Calculated properties

Calculations on NaMgSc(CN2)F4 in #62 with DFT (r2SCAN) yield a total magnetic moment per atom of 0.00 μ_B/atom.
Calculations on Ta3O7F in #10 with r2SCAN+rVV10 yield a total magnetic moment per atom of 0.00 μ_B/atom.
Calculations on MoTe2 (molybdenum ditelluride) in #194 with HSE06+D3 yield a total magnetic moment per atom of 0.00 μ_B/atom.
Calculations on bismuth copper telluride (BiCuTe3) in #160 with DFT (PBE) yield a total magnetic moment per atom of 0.00 μ_B/atom.
With HSE06+D3, we obtain for Cs2(NO2)Cl in Pmm2 a total magnetic moment per atom of 0.00 μ_B/atom.
Calculations on potassium bismuth tungsten oxide (K5BiWO4) in #4 with DFT (r2SCAN) yield a total magnetic moment per atom of 0.00 μ_B/atom.
Calculations on lithium nickel hydride (Li2NiH4) in #139 with DFT (r2SCAN) yield a total magnetic moment per atom of 0.00 μ_B/atom.
Calculations on cubic antiperovskite Ca3PbN with DFT (r2SCAN) yield a total magnetic moment per atom of 0.09 μ_B/atom.